First-principles data

We ran r²SCAN on a neutral tungsten-site vacancy (VW) in hexagonal C3 Mo2 W1 (space group P-6m2) (24-atom simulation cell) and found that its average nearest-neighbor outward relaxation at the defect site is 0.089 Å and its maximum atomic displacement in the host lattice is 0.092 Å.